Task: estimate the DFT-r2SCAN result for BaAsF10B (Pnma, orthorhombic).
Answer: field gradient Vzz (Ba) 5.86 ×10²¹ V/m², field gradient's asymmetry (Ba) 0.81, quadrupole coupling size (Ba) 33.5 MHz, highest NQR line (Ba) 18.5 MHz, field gradient Vzz (B) -0.037 ×10²¹ V/m² and field gradient's asymmetry (B) 0.85